DFT results

NiAuP in P4/nmm was studied in DFT (PBEsol), where its DOS within ~0.2 eV of EF equals 0.682 states/eV per atom, its ħω_p (directional average) equals 5.559 eV, its unscreened plasma energy in the basal plane equals 5.761 eV, its ħω_p,c equals 5.132 eV, its direction-averaged ρλ equals 8.761 10⁻¹⁶ Ω m² and its basal-plane ρλ equals 8.401 10⁻¹⁶ Ω m².
Within rVV10, HfTiSe4 in P2/m (+2% biaxial strain in the (100) plane) is found to have a DOS within ~0.2 eV of EF of 0.247 states/eV per atom, a strain energy of 6.916 meV atom⁻¹ and an average in-plane normal stress (+ tensile, − compressive) of 2.297 GPa.
Within optB86b-vdW, ScLaSe2 in R3m is found to have a DOS within ~0.2 eV of EF of 0.451 states/eV per atom and an average Fermi velocity of 3.121 10⁵ m/s.
FeCr2SnO6 in R3 was studied in DFT (PBEsol), where its DOS within ~0.2 eV of EF equals 0.500 states/eV per atom, its spin polarisation near the Fermi level equals 98.68 % and its largest atomic spin magnetic moment equals 3.394 Bohr magnetons.
ordered Ta3Te1.5S0.5 in Amm2 (-1% uniaxial strain along [010]) was studied in rVV10, where its DOS within ~0.2 eV of EF equals 0.630 states/eV per atom, its strain energy equals 1.337 meV atom⁻¹ and its uniaxial tensile stress (negative in compression) equals -1.922 GPa.
NbBS in R-3m was studied in rVV10, where its DOS within ~0.2 eV of EF equals 0.212 states/eV per atom, its GH equals 50.12 GPa, its Hill-averaged Young's modulus equals 125.3 GPa, its elastic modulus C11 equals 296.6 GPa, its elastic modulus C12 equals 65.90 GPa and its elastic modulus C13 equals 21.71 GPa.
NiCu3In2 in P-3m1 was studied in BLYP, where its DOS within ~0.2 eV of EF equals 0.321 states/eV per atom.
Within PBEsol+SOC, Ti2Ta2CN3 in P3m1 (on the lattice of Ta2W2CN3) is found to have a DOS within ~0.2 eV of EF of 0.567 states/eV per atom, a largest atomic spin magnetic moment of 0.526 Bohr magnetons and a maximum magnitude of the site-projected orbital moment of 0.011 Bohr magnetons.
Au3V in Pm-3m was studied in DFT (PBEsol), where its DOS within ~0.2 eV of EF equals 0.902 states/eV per atom, its average Fermi velocity equals 2.869 10⁵ m/s, its spin polarisation near the Fermi level equals 41.60 %, its GH equals 23.80 GPa, its Hill-averaged Young's modulus equals 68.05 GPa and its elastic modulus C11 equals 175.4 GPa.
Ir2SrO6 in P-31m was studied in HSE06 hybrid DFT, where its DOS within ~0.2 eV of EF equals 0.111 states/eV per atom, its spin polarisation near the Fermi level equals -100 % and its largest atomic spin magnetic moment equals 1.102 Bohr magnetons.
Within DFT (PBEsol), Pd2KP2 in I4/mmm is found to have a DOS within ~0.2 eV of EF of 0.465 states/eV per atom, a GH of 22.51 GPa, a Hill-averaged Young's modulus of 55.24 GPa, an elastic modulus C11 of 107.0 GPa, an elastic modulus C12 of 12.80 GPa and an elastic modulus C13 of 15.79 GPa.
AgSrSi3 in I4mm was studied in r2SCAN-L, where its DOS within ~0.2 eV of EF equals 0.225 states/eV per atom.
PtYAs in P-6m2 was studied in HSEsol, where its DOS within ~0.2 eV of EF equals 0.303 states/eV per atom and its average Fermi velocity equals 6.322 10⁵ m/s.
Within DFT-LDA, Sc6TaSbO2 in Fm-3m is found to have a DOS within ~0.2 eV of EF of 1.104 states/eV per atom.
Al3Ag2La in P6/mmm was studied in LDA (VWN), where its DOS within ~0.2 eV of EF equals 0.311 states/eV per atom.
Within HSE06 hybrid DFT, Y3AuAg2 in P-3m1 is found to have a DOS within ~0.2 eV of EF of 0.538 states/eV per atom, a GH of 31.86 GPa, a Hill-averaged Young's modulus of 83.63 GPa, an elastic modulus C11 of 118.6 GPa, an elastic modulus C12 of 54.93 GPa and an elastic modulus C13 of 50.33 GPa.
Within DFT-LDA, CrB-type ScSi in Cmcm is found to have a DOS within ~0.2 eV of EF of 0.545 states/eV per atom and an average Fermi velocity of 4.038 10⁵ m/s.
ZnMnGe in P4/nmm was studied in r2SCAN-L (remark: not the ground state), where its DOS within ~0.2 eV of EF equals 0.623 states/eV per atom, its spin polarisation near the Fermi level equals -26.86 % and its largest atomic spin magnetic moment equals 2.631 Bohr magnetons.
Within HSE06 hybrid DFT, FeLa2MgS6 in R-3 is found to have a DOS within ~0.2 eV of EF of 0.193 states/eV per atom, a spin polarisation near the Fermi level of -15.15 % and a largest atomic spin magnetic moment of 1.214 Bohr magnetons.
Ag3PdNi in P2/m (at 8 GPa) was studied in DFT-LDA, where its DOS within ~0.2 eV of EF equals 0.542 states/eV per atom.
AgCu3LuMg in R3m (on the lattice of MgScCu3Ag) was studied in r2SCAN-L, where its DOS within ~0.2 eV of EF equals 0.487 states/eV per atom.
Within HSE06 hybrid DFT, Zr4Si2CN in P-3m1 is found to have a DOS within ~0.2 eV of EF of 0.303 states/eV per atom, a GH of 103.6 GPa, a Hill-averaged Young's modulus of 258.9 GPa, an elastic modulus C11 of 275.9 GPa, an elastic modulus C12 of 105.3 GPa and an elastic modulus C13 of 120.7 GPa.
VZrAs in I4/mmm was studied in DFT (PBEsol), where its DOS within ~0.2 eV of EF equals 0.660 states/eV per atom, its GH equals 72.79 GPa, its Hill-averaged Young's modulus equals 190.9 GPa, its elastic modulus C11 equals 210.4 GPa, its elastic modulus C12 equals 155.3 GPa and its elastic modulus C13 equals 128.3 GPa.
MnTiBaP2O in Pmmm (on the lattice of BaTiMnAs2O) was studied in HSE06 hybrid DFT, where its DOS within ~0.2 eV of EF equals 0.152 states/eV per atom, its spin polarisation near the Fermi level equals 19.80 % and its largest atomic spin magnetic moment equals 4.071 Bohr magnetons.
ZnNiIrBa in R3m was studied in HSE06 hybrid DFT, where its DOS within ~0.2 eV of EF equals 0.438 states/eV per atom and its average Fermi velocity equals 4.952 10⁵ m/s.
Within DFT (PBEsol), SnAs in P63/mmc is found to have a DOS within ~0.2 eV of EF of 0.227 states/eV per atom and an average Fermi velocity of 6.312 10⁵ m/s.
3R-TaS2 (-2% biaxial strain in the (0001) plane) was studied in optB88-vdW, where its DOS within ~0.2 eV of EF equals 0.770 states/eV per atom, its average Fermi velocity equals 2.620 10⁵ m/s, its strain energy equals 13.71 meV atom⁻¹ and its average in-plane normal stress (+ tensile, − compressive) equals -5.546 GPa.
Pd2In3 in P-3m1 (-2.4% uniaxial strain along [0001]) was studied in r2SCAN+SOC, where its DOS within ~0.2 eV of EF equals 0.283 states/eV per atom, its strain energy equals 4.394 meV atom⁻¹ and its uniaxial tensile stress (negative in compression) equals -2.713 GPa.
IrPtMo6 in Pm-3 was studied in DFT (PBEsol), where its DOS within ~0.2 eV of EF equals 1.205 states/eV per atom, its GH equals 99.95 GPa, its Hill-averaged Young's modulus equals 269.7 GPa, its elastic modulus C11 equals 532.9 GPa, its elastic modulus C12 equals 179.7 GPa and its elastic modulus C44 equals 66.96 GPa.
ZrMo2CN2 in P3m1 (on the lattice of Hf2ZrCN2) was studied in r2SCAN meta-GGA, where its DOS within ~0.2 eV of EF equals 0.637 states/eV per atom.
SbAl2B2As5 in R3m was studied in HSE06 hybrid DFT, where its DOS within ~0.2 eV of EF equals 0.326 states/eV per atom.
Within WC, CoRbSe2 in I-4m2 is found to have a DOS within ~0.2 eV of EF of 0.925 states/eV per atom.